Calculated properties

Crystal, Symmetry, System, Theory, Remark, Formation energy [eV]
AuAg₇, "Fm-3m, No. 225", "neutral Au monovacancy, in the gold-rich limit, using a cell of 32 atoms", mBEEF, doubtful: it includes the strain energy of another functional's geometry, 1.05